Simulation summary

formula	space group	theory	density of states within about 0.2 eV of the Fermi level [states/eV per atom]	shear modulus (Hill average) [GPa]	Young's modulus (Hill average) [GPa]	elastic constant C11 [GPa]	elastic constant C12 [GPa]	elastic constant C13 [GPa]
La5Ag4Al	P4/mmm	PBEsol	0.971	16.88	46.13	67.91	50.74	52.81
AlSc$_5$Zn$_4$	P4/mmm	PBEsol	0.838	48.24	121.3	117.4	64.48	69.24